Within r²SCAN+rVV10, Tl2BaI4 (I4/mmm) (remark: without LO-TO splitting) is found to have a highest zone-center phonon frequency of 90 cm-1.
Lu4Pt3 (P4/mmm) was studied in r²SCAN, for the best-conducting or the mean polarisation, where its energy of the lowest plasmon for the best-conducting or the mean polarisation equals 12.05 eV.
Within r2SCAN meta-GGA, lithium phosphorodifluoridate (C2/m) is found to have a volume of 15 Å³/atom.
Within r²SCAN, of the electrons alone, at long wavelengths, Rb3NbTe4 (Pnma) is found to have a birefringence of 0.091 and a refractive index of 2.230.
Within r²SCAN+rVV10, Pb4Te3S (Pm-3m) is found to have a density of 7.96 g/cm³, an energy above competing phases of 63 meV/atom and a cohesive energy of 3.35 eV/atom.
dilithium sulfide (P4/nmm) was studied in DFT-LDA, where its depth of absorption at 30.4 nm by TDDFT equals 651.8 nm, its depth of absorption at 58.4 nm by TDDFT equals 29.8 nm, its reflectance at 30.4 nm by TDDFT equals 0.08 %, its reflectance at 58.4 nm by TDDFT equals 3.9 % and its depth of absorption at 30.4 nm over that at 58.4 nm equals 21.9.
Within r2SCAN meta-GGA, LiPt2Zn (Fm-3m) is found to have a resistivity at 300 K of a square wire 8 nm wide in r2SCAN of 20.1 μΩ cm.
Within r2SCAN meta-GGA, TaNbSn (I4/mmm) is found to have a net magnetic moment of 0.0 μB/atom.
Within r²SCAN+rVV10, CsNaF2 (Fm-3m) is found to have a density of 4.39 g/cm³, an energy above competing phases of 313 meV/atom and a cohesive energy of 3.56 eV/atom.
Within r²SCAN+D4, Sb4Br3 (P-3) is found to have a net magnetic moment of 0.0 μB/atom.
KBaCoF6 (F-43m) was studied in r²SCAN+U, where its volume equals 14 Å³/atom.
Within r2SCAN meta-GGA, Ba2CaIr4 (Immm) is found to have a density of 9.41 g/cm³, a cohesive energy of 5.17 eV/atom and a states at Fermi level of 0.66 per eV per atom.